vdW-DF3-opt1 run on W7Ni6 (R-3m), (10-11) surface, 12.2 Å film finished: E_vac − EF = 4.8 eV
DFT (PBEsol) run on InAg₂Au (I4̄m2), (100) facet, thickness t = 6.3 Å finished: E_vac − EF = 4.4 eV
HSE06 hybrid DFT run on Sc₄AsSe₄ (I4/m), (110) facet, thickness t = 12.0 Å finished: E_vac − EF = 3.6 eV
HSE12s run on Rh4NiZn, (100) film, about 13 Å thick (on the ordered crystal's own axes), with Fe for the outermost Ni (remark: doubtful) finished: E_vac − EF = 4.6 eV
DFT (PBEsol) run on Ti₅Sb₃, film, in (101) orientation,, around 7 angstroms thick, outermost titanium swapped out for niobium finished: E_vac − EF = 4.1 eV
PBEsol+SOC run on Pt, (111) film, about 9 Å thick finished: E_vac − EF = 5.8 eV
r2SCAN+rVV10 run on Ni2GaS3 (Cc), (010) surface, 5.4 Å film finished: E_vac − EF = 5.6 eV
HSEsol run on AlGa₄Co₅ (P4/mmm), (110) facet, thickness t = 8.0 Å finished: E_vac − EF = 4.9 eV
DFT (PBEsol) run on ZrSc₂Mg₂, film, in (001) orientation,, thickness t ≈ 11 Å (ordered-cell indices) finished: E_vac − EF = 3.1 eV
HISS+SOC run on CoNb₂ (I4/mcm), (101) facet, thickness t = 5.7 Å finished: E_vac − EF = 4.1 eV
HSE06 hybrid DFT run on Mn2FePdNi2 (P4mm), (110) surface, 5.8 Å film (remark: doubtful: the cells may be in different spin or electronic states, so their differences needn't come from the stated change) finished: E_vac − EF = 4.3 eV
rev-vdW-DF2 run on TiPo (P6₃/mmc), (101̄0) facet, thickness t = 6.4 Å finished: E_vac − EF = 4.1 eV